crystal	symmetry	case	functional	result
wurtzite gallium nitride	P6_3mc	sulfur replacing nitrogen neighboring a gallium vacancy, charge -1, C1 but nearly Cs symmetry, local vibrational mode: the highest of 4, in a phonon gap	r²SCAN	share of the mode's kinetic energy (on the defect's S) 0.42; share of the mode's kinetic energy (on a nearby N, the higher in share of 2 such) 0.15; share of the mode's kinetic energy (on a nearby N, the lower in share of 2 such) 0.11; share of the mode's kinetic energy (on a Ga 2.24 Å from the defect's S) 0.05; share of the mode's kinetic energy (on a Ga 2.26 Å from the defect's S) 0.05; angle of the motion from the c axis (for the defect's S) 33 degrees
beta-silicon carbide	-	antisite carbon on the silicon sublattice neighboring phosphorus replacing silicon, 3C polytype, charge +1, Cs symmetry, local vibrational mode: the 2nd highest of 6, mostly of atoms other than the defect's C and P, in a phonon gap	r²SCAN	share of the mode's kinetic energy (on a C 1.84 Å from the defect's P) 0.03